InSnTe3 (space group P-31m)
functional: DFT (LDA)
lowest q = 0 optical phonon frequency ν_opt (minus sign if imaginary): 25.37 cm⁻¹

Co2FeSi (space group Fm-3m), -3.6% uniaxial strain along [001]
functional: hybrid DFT (HSE06)
lowest q = 0 optical phonon frequency ν_opt (minus sign if imaginary): 254.7 cm⁻¹